{"compound": "amorphous InGaZnO4", "system": "O atom (neighbours Ga at 1.88 Å (which has 4 O), Zn at 1.95 Å (4 O), Ga at 1.98 Å (4 O), Zn at 2.26 Å (5 O)), defect-free, quenched sample 5, 1 eV broadening, energy scale calibrated to ZnO's measured peak", "method": "r2SCAN with half a core hole", "remark": "not checked against measurements; a learned potential made the glass", "peak cross-section of the O K-edge absorption (the only peak) [Mb]": 1.52}